Simulation summary

crystal  space group  system  method  remark  surface formation energy [J/m²]  experimental value
Pd2Ni3  C2/m, No. 12  (100)-oriented surface, 11.0 Å slab  EAM (force field)  -  1.8  -
NiAs-type vanadium phosphide  -  (10-10)-oriented surface, 10.7 Å slab  WC  doubtful: it includes the strain energy of another functional's geometry  1.9  -
galena (lead(II) sulfide)  -  (110)-oriented surface, 6.4 Å slab  PW91  doubtful: it includes the strain energy of another functional's geometry  0.6  -
L12 VPt3  -  (111)-oriented surface, 9.0 Å slab  LDA (VWN)  doubtful: it includes the strain energy of another functional's geometry  2.2  -
BiAlO3  C2/m  (100) surface, 11.8 Å film  PW91  doubtful: it includes the strain energy of another functional's geometry  0.2  -
In3AlGaP5  Cm, No. 8  (010)-oriented surface, 4.0 Å slab  PBEsol  -  0.6  -
NiFe  Pmma, No. 51  (001)-oriented surface, 8.6 Å slab  PBEsol  -  2.4  -
In2AlAs2Sb  P3m1, No. 156  (11-20)-oriented surface, 4.3 Å slab  PET-OMAD-S (machine-learned potential)  -  0.4  -
zinc-blende boron arsenide  -  (110)-oriented surface, 10.1 Å slab  PET-OMat-S+D3(BJ) (machine-learned potential)  -  1.9  -
ZnInAlO4  R3m, No. 160  (11-20)-oriented surface, 8.2 Å slab  r2SCAN+D3(BJ)  -  1.5  -
Co2B  I4/mcm  (101) surface, 4.8 Å film  LDA  doubtful: it includes the strain energy of another functional's geometry  3.6  -
SnCdTe2  R-3m, No. 166  (11-20)-oriented surface, 4.4 Å slab  PBEsol  -  0.2  -
MgSnN2 (magnesium tin nitride)  R3m, No. 160  (11-20)-oriented surface, 6.8 Å slab  PBEsol  -  1.4  -
Re2Ni4GaAl  C2/m, No. 12  (100)-oriented surface, 3.5 Å slab  PBEsol  -  2.5  -
TiNbSi4  Amm2, No. 38  (010)-oriented surface, 7.0 Å slab  PET-OMat-S (machine-learned potential)  -  1.9  -
MgZnO2  R-3m, No. 166  (10-10)-oriented surface, 3.5 Å slab  SevenNet-l3i5 (machine-learned potential)  -  1.4  -
MnP-type NiSi  Pnma  (001) surface, 11.3 Å film  SevenNet-l3i5 (machine-learned potential)  -  1.7  -
SrZn2N2  P-3m1, No. 164  (11-20)-oriented surface, 7.1 Å slab  PET-MAD-S 1.6 (machine-learned potential)  -  1.2  -
B27 titanium monosilicide  -  (100)-oriented surface, 16.3 Å slab  PBE  -  2.3  -
CuTe2Br  P21/c, No. 14  (010)-oriented surface, 9.6 Å slab  BLYP+D3(BJ)  doubtful: it includes the strain energy of another functional's geometry  0.6  -
Ga3As2Sb  Imm2  (010) surface, 6.2 Å film  BLYP+D3(BJ)  doubtful: it includes the strain energy of another functional's geometry  1.0  -
body-centered cubic gold  -  (110)-oriented surface, 11.5 Å slab  PBE+D3(BJ)  doubtful: it includes the strain energy of another functional's geometry  1.4  Au (fcc, Fm-3m): mean surface energy = 1.4 J/m²
kesterite Ag2ZnSiSe4  -  (100)-oriented surface, 15.0 Å slab  MACE-MPA-0 (machine-learned potential)  -  0.4  -
TiRuO4  Cmmm, No. 65  (010)-oriented surface, 10.0 Å slab  r2SCAN  doubtful: it includes the strain energy of another functional's geometry  0.7  -